rhombohedral BaAl2ZrO6 (R32) by DFT-PBEsol → formation energy per atom -2.99 eV atom⁻¹
rock-salt zirconium monosulfide (Fm-3m) by revPBE → formation energy per atom -1.30 eV atom⁻¹
monoclinic In6Se7 (P21/m), +2% uniaxial strain along [100], other dimensions held by DFT-PBEsol → strain energy Es 2.185 meV per atom, uniaxial stress σ (positive in tension) 1.390 GPa
cubic Nb3Sb (Pm-3n), -1.2% biaxial strain in the (001) plane by DFT (LDA) → minimum optical phonon frequency ω_min at the Γ point (imaginary modes negative) 114.6 1/cm
monoclinic MnFe3Ni4 (P2/m), -1.5% biaxial strain in the (001) plane by CHGNet 0.3.0 (machine-learned potential) → volume 11.0 Å3/atom
rhombohedral YAlS3 (R-3c) by DFT-PBEsol → conduction-band effective mass 0.66 m_e
CrTaNbC3 (Amm2), spins ferromagnetic by DFT-PBEsol → largest local magnetic moment (spin contribution) 1.941 Bohr magnetons
GaSe, sheet by DFT-PBEsol → mean 2D Young's modulus 71.20 N/m
monoclinic SnSiO4 (C2), -1.5% uniaxial strain along [010] by DFT-PBEsol → volume 18.0 Å3/atom
molybdenum diselenide, two-dimensional structure, +2% biaxial strain in its plane by LAK → strain energy Es 10.37 meV per atom, mean normal membrane stress (tension positive) 2.558 N/m
hexagonal LuCo4Ni (P-6m2) by MACE-MPA-0 (machine-learned potential) → formation energy per atom -0.17 eV atom⁻¹
1T-hafnium diselenide by PBE+D3(BJ) → minimum optical phonon frequency ω_min at the Γ point (imaginary modes negative) 94.56 1/cm, one-third of the trace of the high-frequency dielectric tensor 12.82, n∞ (orientational average) 3.581; vs measured: electronic permittivity = 8.05 (in the basal plane, infrared reflectivity), refractive index = 2.84 (at 589 nm, only one index listed)